According to hybrid DFT (HSE06), monoclinic Cs3 O8 P2 Pu1 in C2/m, No. 12 has a calculated direct gap Eg^dir of 3.79 eV.
At the r2SCAN + SOC level, KGaSi3O8 in P-1 shows a magnitude of the valence-band spin splitting of 0.00 meV, a spin-splitting parameter α of the valence band of 0.00 eV Å, an energy separation of the spin-split conduction bands of 0.00 meV and a linear spin-splitting coefficient of the conduction band of 0.00 eV Å.